Calculated properties

Calculations on Ca5SrO6 (C2/m) with hybrid DFT (HSE06) (remark: doubtful) yield an average electron effective mass of 0.54 m₀.

With vdW-DF3-opt2, we obtain for MgCaBaTe3 (Cmcm) ((100) biaxial strain, ε = +3%) a cell volume per atom of 35.2 Å³ per atom.

Calculations on Sc2GaAl2N5 (R-3m) with DFT (PBEsol) (remark: doubtful: the k-mesh, or the interpolation on it, may be too coarse) yield an average lattice thermal conductivity at 300 K of 9.929 W/m-K, a lattice contribution to the c-axis thermal conductivity at 300 K of 5.876 W/m-K and an isotopically pure lattice thermal conductivity κ_pure at 300 K, averaged over x, y and z of 9.951 W/m-K.

With PET-OMat-S (machine-learned potential), we obtain for TiTa3Nb4 (P4/mmm) a cell volume per atom of 18.1 Å³ per atom.